1. TiSi3TaC5 (#156), neutral vacant carbon site (site 1 of 5), supercell of 40 atoms: r2SCAN+SOC near-Fermi-level density of states (DOS, window half-width ≈ 0.4 eV) 0.184 states/eV per atom
2. MgHf4Zn5 (P4/mmm), (110) surface, 9.1 Å film: DFT-r2SCAN surface energy σ 1.6 J/m²
3. Li3ClI2(100) (#44), 4.3 Å thick film: DFT-HSE06 VBM depth below vacuum 7.6 eV
4. InSeO3F (P-1), (001) surface, 19.6 Å film: DFT-HSE06 calculated direct gap Eg,dir 5.156 eV
5. YAg4Al8 (#12), neutral vacant aluminum site (12-fold site), pure-element reservoirs, 26-atom supercell: PET-OMAD-S (machine-learned potential) formation enthalpy 0.3 eV
6. MoCu3RuNi3 (#25): vdW-DF2 near-Fermi-level density of states (DOS, window half-width ≈ 0.4 eV) 1.302 states/eV per atom, enthalpy of mixing ΔH_mix from the Pmm2 end members MoRu4Ni3 and MoCu4Ni3 74.17 meV atom⁻¹
7. Si7C4Ge3 (#1), neutral vacant silicon site (site 6 of 7), pure-element reservoirs, 28-atom supercell: DFT-HSE06 (remark: doubtful: it includes the strain energy of another functional's geometry) formation enthalpy 4.7 eV
8. Cs2CeBr6 (#164): MS2 (remark: doubtful: it includes the strain energy of another functional's geometry) formation energy -1.9 eV/atom
9. ZrCo2Al (Fm-3m), Ti substituting for Zr, 1 in 8: DFT-r2SCAN near-Fermi-level density of states (DOS, window half-width ≈ 0.4 eV) 0.415 states/eV per atom, near-EF spin polarization 61.89 %, total magnetization of the cell 8.001 μ_B, max. atomic spin moment ms 0.816 μ_B
10. Ta2WMo8 (#12): r2SCAN+SOC (remark: doubtful: it includes the strain energy of another functional's geometry) formation energy -0.1 eV/atom
11. ScIn4Ga3N8 (Cm), Zn substituting for In (site 2 of 4), 1 in 8: SevenNet-0 (machine-learned potential) energy of substitution 0.4 eV
12. MgPb2SSe2 (P3m1), neutral Mg vacancy, 24-atom cell, from the pure elements: DFT-r2SCAN formation enthalpy 3.8 eV
13. V2TiO5(001) (#63), 9.7 Å thick film: HISS (remark: doubtful: the result may have an error that comes from the set-up or the analysis) max. atomic spin moment ms 1.645 μ_B
14. Sc6Al2N (#225), neutral hydrogen in an interstitial position, supercell of 36 atoms: DFT-PBEsol near-Fermi-level density of states (DOS, window half-width ≈ 0.4 eV) 0.822 states/eV per atom
15. PbFCl-type CeOCl (#129): PBEsol+SOC near-Fermi-level density of states (DOS, window half-width ≈ 0.2 eV) 2.664 states/eV per atom, max. atomic spin moment ms 0.878 μ_B, largest absolute orbital contribution to an atom's magnetic moment 1.098 μ_B
16. Y2Si2O7 (#96): DFT-r2SCAN formation energy -3.5 eV/atom
17. ZrGaSe (P4/nmm), (100) surface, 3.7 Å film: MACE-MPA-0 (machine-learned potential) surface energy σ 0.7 J/m²
18. Y2Co3AlGe4 (#115), neutral germanium on the cobalt site (5-fold site), supercell of 30 atoms: DFT-r2SCAN near-Fermi-level density of states (DOS, window half-width ≈ 0.4 eV) 0.485 states/eV per atom, near-EF spin polarization -15.02 %, total magnetization of the cell 1.052 μ_B, max. atomic spin moment ms 0.470 μ_B
19. MgSiO3 post-perovskite (Cmcm), Pt substituting for Si, 1 in 6: DFT-r2SCAN (remark: doubtful: two programs disagree under PBEsol) energy of substitution 7.0 eV
20. Ga7AlP8 (#160), neutral vacant gallium site (site 4 of 7), pure-element reservoirs, 48-atom supercell: DFT-HSE06 (remark: doubtful: it includes the strain energy of another functional's geometry) formation enthalpy 5.5 eV
21. NbV4Pt5 (#123), gold-on-platinum substitution (site 3 of 3), 20% Au doping: DFT-r2SCAN lattice constant a 2.718 Å, unit-cell edge length c 19.86 Å, average of the 12 shortest interatomic distances from the doping site 2.787 Å, relative variation of the volume per atom 1.654 %
22. Nb3Ni5Sb5 (#5), neutral nickel on the niobium site (site 2 of 2), supercell of 26 atoms: DFT (LDA) (remark: doubtful) total magnetization of the cell 0.302 μ_B, max. atomic spin moment ms 0.128 μ_B
23. CrIr(100) (#51), 6.3 Å thick film: DFT-PBEsol workfunction 5.1 eV
24. InGa3AsSb3 (#25), neutral vacant gallium site (site 2 of 3), pure-element reservoirs, 32-atom supercell: DFT-r2SCAN formation enthalpy 2.3 eV
25. Mg4IrCu2, (0001) slab, with a thickness of about 14 Å, orientation given in the ordered crystal's own axes: DFT-HSE06 near-Fermi-level density of states (DOS, window half-width ≈ 0.2 eV) 0.493 states/eV per atom
26. zincite (ZnO), bismuth-on-zinc substitution, substituted fraction x = 1/24: DFT-HSE06 calculated maximum bandgap in the neighbourhood of the Fermi energy 2.360 eV, calculated HOMO-LUMO energy gap ΔEHL 0.000 eV [observed: undoped ZnO (P63mc): band gap 3.2 eV (300 K)]
27. MnAg3Se4 (I-42m), (100) surface, 11.7 Å film: DFT-r2SCAN calculated E_gap 0.0 eV
28. MoN2 (P-6m2), Cr substituting for Mo, 1 in 12: PBE0 calculated maximum bandgap in the neighbourhood of the Fermi energy 1.547 eV, calculated HOMO-LUMO energy gap ΔEHL 1.547 eV
29. FeIr2(11-20) (#164), 5.3 Å thick film: DFT-r2SCAN calculated E_gap 0.0 eV
30. CdAt2 (#166), freestanding sheet, 4L: DFT (LDA) VBM depth below vacuum 5.8 eV
31. Sc2RuSn(110) (#123), 9.1 Å thick film: vdW-DF-cx calculated E_gap 0.0 eV
32. Nb4AlC2As (#187), neutral aluminum on the arsenic site, pure-element reservoirs, 32-atom supercell: vdW-DF3-opt1 (remark: doubtful: it includes the strain energy of another functional's geometry) formation enthalpy 1.2 eV